First-principles data

At the r2SCAN level, YScHfO$_5$ in I4/mmm, #139 shows a mass density of 5.39 g/cm³ and a cohesive energy per atom of 7.35 eV/atom.

According to r2SCAN, Hf$_4$NiB in P4/mcc, #124 has a net magnetization of 0.0 μ_B/atom.

According to derived from diffusion Monte Carlo on cohesion (with LDA's fixed nodes) and from the RPA on formation and cohesion (on r²SCAN's orbitals), strontium bromide in P4$_2$/mnm, #136 has a RPA underbinding in the cohesive energy of 0.23 eV/atom.

According to r2SCAN, TmB12C2 in Imma, orthorhombic has a mass density of 4.79 g/cm³, a decomposition energy ΔE$_d$ (compound minus competing phases) of 42 meV per atom and a DOS(E$_F$) of 0.10 per eV per atom.

At the an optimally tuned hybrid with spin-orbit coupling level, BiHg3SeS3Br in P63mc shows a theoretical E$_{gap}$ of 2.2 eV.

According to r2SCAN, thallic oxide in R$\bar{3}$, #148 has a mass density of 10.11 g/cm³, a decomposition energy ΔE$_d$ (compound minus competing phases) of 35 meV per atom and a cohesive energy per atom of 3.26 eV/atom. Experiment gives Tl2O3 (Ia-3) a density of 10.11 g/cm³ and a cohesive energy of 3.12 eV per atom (heats of formation).

At the r²SCAN+rVV10 level, Pt3CTe in P2/m shows a net magnetization of 0.0 μ_B/atom.

According to HSE06, Ba$_4$Zr$_3$Ti(BO$_3$)$_8$ in R$\bar{3}$c, #167 has a theoretical E$_{gap}$ of 4.7 eV.

According to r²SCAN+rVV10, HfNiAs$_2$ in C2/m, #12 has a heat of formation of -0.7 eV/atom.

At the r2SCAN level, KTiCd$_5$ in P$\bar{1}$, #2 shows a heat of formation of -0.1 eV/atom.

According to r2SCAN, Co$_5$Ga$_8$ in P4/mmm, #123 (remark: the magnetic order is undecided) has a net magnetization of 0.1 μ_B/atom.

At the r2SCAN level, Sm5Ni3C in P21/m shows a mass density of 7.85 g/cm³ and a DOS(E$_F$) of 0.793 per eV per atom.

According to r²SCAN+rVV10, MgMn$_2$Te$_3$ in Cmc2$_1$, #36 has a heat of formation of -0.7 eV/atom.

According to r2SCAN, Mg$_2$Nb$_3$W$_5$ in P4/nmm, #129 has a net magnetization of 0.0 μ_B/atom.

According to r²SCAN+U, TiNb2O4 in Cm has a net magnetization of 0.0 μ_B/atom.

According to r²SCAN+U, BiNi2ScO6 in R3 has a bulk modulus of 166 GPa.